(110) NaCl-type gadolinium phosphide surface, 10.0-Å-thick slab by LDA -> magnetization M 3.53 μB/atom
Pt3VS3Se5 [Cm, No. 8], freestanding sheet, thickness of 2 layers by HSE06+D3(BJ) -> magnetization M 0.08 μB/atom
(11-20) VNbTa2N4 surface [P-6m2, No. 187], 7.2-Å-thick slab by r²SCAN+rVV10 (remark: doubtful) -> magnetization M 0.05 μB/atom
Ag2Mn2AsS6 [C2/m, No. 12] by HSE (remark: not the ground state) -> magnetization M 0.64 μB/atom